{"formula": "the reaction cyclo[C(CHCH2)CCCHCH]* → cyclo[C(CHCH)CCCHCH]* + H* on Ru(10-15)", "xc": "r²SCAN+rVV10//rev-vdW-DF2", "remark": "not checked against measurements", "ΔE_r (each adsorbed species calculated separately) [eV]": -0.33}
{"formula": "gas-phase dissociation ZnEt(iBu)⁺ → ZnEt + iBu⁺ (rearranged)", "xc": "ωB97M-V//ωB97X-D3(BJ)", "remark": "not checked against measurements", "ΔE_diss(0 K) [eV]": 1.22}
{"formula": "amorphous 10:1:1 indium-gallium-zinc oxide", "case": "O atom (bonded to 3 In at 2.03 to 2.12 Å), quenched sample no. 3, free of defects", "xc": "r2SCAN", "remark": "such values missed their lab check; a learned potential made the glass", "NQCC C_Q for ¹⁷O [MHz]": -2.84, "asymmetry parameter η of the electric field gradient tensor": 0.67}
{"formula": "the gas-phase ligand exchange TiF4 + AlH3 → TiHF3 + AlH2F", "xc": "transition-state theory with Eckart tunneling on PW6B95-D3(BJ)//ωB97X-D3(BJ)", "remark": "not checked against measurements; in ωB97M-V at 300 °C it's limited by collisions, so only an upper bound; overstated, as the saddle lies below the reactants", "log10 k_HPL at 100 °C (k in cm³/molecule/s)": -9.5, "log10 k_HPL at 200 °C (k in cm³/molecule/s)": -9.4, "log10 k_HPL at 300 °C (k in cm³/molecule/s)": -9.4, "log10 k_HPL at 400 °C (k in cm³/molecule/s)": -9.3}
{"formula": "the gas-phase dissociative ionization e⁻ + c-C4F6 → C4F5⁺ (SMILES F[C]1C(F)=C(F)C1(F)F) + F + 2 e⁻", "case": "parent molecule: hexafluorocyclobutene", "xc": "B2GP-PLYP-D3(BJ)//ωB97X-D3(BJ)", "remark": "this method's mean absolute error is over its lab check's limit", "thermodynamic threshold energy at 0 K [eV]": 12.94}
{"formula": "Hf-site Al in amorphous Hf41Si11N48", "case": "mean of the per-site values", "xc": "PBEsol on r²SCAN geometries", "remark": "not checked against measurements; a learned potential made the glass; some hops end in hardly any well; sites were chosen for an easy hop of the host's atom", "jump barrier into an adjacent hafnium vacancy [eV]": 0.67}
{"formula": "gaseous SiMe(OMe)2⁺", "case": "singlet, cation of: dimethoxo(methyl)silicon", "xc": "ωB97X-D3(BJ)", "q_Hirshfeld(Si) [e]": 0.78, "methyl ligand charge (Hirshfeld) [e]": 0.14, "Hirshfeld charge per OMe ligand [e]": 0.04}
{"formula": "Si2N2O", "sg": "Cmc21", "case": "Sb on Si's site, in its lowest form at each charge", "xc": "r2SCAN", "remark": "not checked against measurements", "lowest principal value of the force dipole tensor at defect charge q = +1, Fermi level at the top of the valence band (positive when it dilates the crystal) [eV]": 3.8, "middle of the three eigenvalues of the elastic dipole P, charge state q = +1, Fermi level pinned at the VBM, P > 0 for expansion [eV]": 5.3, "elastic dipole tensor, max. principal value (q = +1, E_F at VBM, > 0 for expansion) [eV]": 7.2}
{"formula": "manganese–ruthenium neutral-atom pair in isolation", "case": "lowest electronic state found, unrestricted calculation", "xc": "scalar-relativistic r²SCAN", "S² expectation value at an internuclear distance of 1.2 Å": 3.76, "S² expectation value at an internuclear distance of 1.3 Å": 3.77, "S² expectation value at an internuclear distance of 1.4 Å": 0.83, "S² expectation value at an internuclear distance of 1.5 Å": 0.80, "S² expectation value at an internuclear distance of 1.6 Å": 3.89, "S² expectation value at an internuclear distance of 1.8 Å": 4.99}
{"formula": "iPrOH adsorbed on diamond(100)-(2×1), with one H on each dimer atom", "case": "coverage 0.99 per nm², intact", "xc": "r²SCAN+rVV10", "deformation energy of the substrate [eV]": 0.00, "ΔE_def of the adsorbate [eV]": 0.00, "adsorbate-surface interaction energy E_int at the adsorbed geometry [eV]": -0.32, "non-local van der Waals contribution to the adsorption energy [eV]": -0.22}
{"formula": "amorphous InGaZnO4", "case": "O atom (bonded to 2 Ga and 2 Zn; 2.48 Å from the defect) at interstitial H (charge -1; as H on metal; nearest metals In at 2.1 Å, In at 2.1 Å, Zn at 2.7 Å, Ga at 2.7 Å and In at 2.7 Å)", "xc": "r2SCAN", "remark": "not checked against measurements; a learned potential made the glass; usually not the lowest form at this charge; without the cell's charged background, about 0.2 eV higher per unit of positive charge; with the core hole its sign may differ", "initial-state O 1s core-level binding energy shift relative to the O average in the defect-free film [eV]": -0.18, "initial-state ΔBE(O 1s) vs. the same atom without the defect [eV]": -0.08}
{"formula": "the gas-phase oxidative addition Rh(CH2CHCH2)(CO)2 + SiH2Cl2 → RhH(CH2CHCH2)(SiHCl2)(CO)2", "xc": "transition-state theory with Eckart tunneling on PW6B95-D3(BJ)//ωB97X-D3(BJ)", "remark": "the same calculation in ωB97M-V missed its lab check on rates; part of the path wasn't followed, so the barrier may be higher; a lower saddle may exist; overstated, as the saddle lies below the reactants; may be far slower at low pressure", "log10 k_HPL at 100 °C (k in cm³/molecule/s)": -17.4, "log10 k_HPL at 200 °C (k in cm³/molecule/s)": -17.0, "log10 k_HPL at 300 °C (k in cm³/molecule/s)": -16.8, "log10 k_HPL at 400 °C (k in cm³/molecule/s)": -16.6}
{"formula": "thermal atomic layer deposition of TiAl on the Al-terminated (110) surface of γ-TiAl with a Ti(CH3)Cl3/AlI3/H2 pulse sequence", "case": "doses: 10 Pa for 2 s then 100 Pa for 10 s then 100 Pa for 10 s, with 5 s purges", "xc": "a mean-field microkinetic model on rev-vdW-DF2 (worse than guessing on published processes)", "remark": "this model missed its lab check; growth from the precursor alone may be false; the model has no sink for the precursor's carbon, so any that stays limits growth; saturation is unsure, as dense layers rebuild the surface; etching, with solid TiC favoured; that may be false, as this functional puts deposition too far uphill; the precursor alone deposits more if its residues can form a compound", "net GPC (Al, 300 °C) [atoms/nm²]": -0.78, "net GPC (Ti, 300 °C) [atoms/nm²]": -0.78}
{"formula": "gas-phase reaction Si(NMe2)3(O2CH) → SiH(NMe2)3 + CO2", "xc": "PBE0-D3(BJ)", "remark": "not checked against measurements", "Δ‡H at 298 K (one step) [kJ/mol]": 211.3, "ΔS‡ (298 K, 1 bar), one step [J/(mol K)]": -12}
{"formula": "4H-CSi", "sg": "P6_3mc", "case": "pair made of H at an interstitial site and the Si vacancy (H_i–V_Si), 4H polytype, charge -1, C3v symmetry, local vibrational mode: the 3rd highest of 3, mostly of atoms other than the defect's H, in a phonon gap", "xc": "r2SCAN", "remark": "the ground state's spin is unsure", "fraction of the mode's kinetic energy on a C atom 1.10 Å from the defect's H atom": 0.34, "largest single-atom fractional contribution to the kinetic energy of the mode among 3 nearby silicon atoms": 0.11, "fractional contribution of a nearby silicon atom to the kinetic energy of the mode (2nd highest of 3 such contributions)": 0.11, "fractional contribution of a nearby silicon atom to the kinetic energy of the mode (3rd highest of 3 such contributions)": 0.11, "proportion of the vibrational mode's kinetic energy localised on the hydrogen of the defect": 0.03}
{"formula": "Ir(cyclo[CH2CHCHCHCHCH])(EtCp) adsorbed on Ir(211)", "xc": "rev-vdW-DF2", "d_min(Ir_ads-Ir_surf) [Å]": 2.58, "closest C(ads)–Ir(surf) contact [Å]": 2.15, "maximum C-C bond length within the adsorbate [Å]": 1.54, "length of the longest Ir-C bond within the adsorbed species [Å]": 2.28}